DFT results

[HSE06 on r2SCAN+rVV10 geometries] SnS-type PbSnSSe monolayer with Sn and Se on top and Pb and S on the bottom, initialized with a polar distortion and relaxed (remark: not checked against measurements): in-plane 2D polarization = 157 pC/m, electrostatic potential step (vacuum above minus below) = -0.794 V, effective charge of a metal atom over its polar displacement = 4.8 e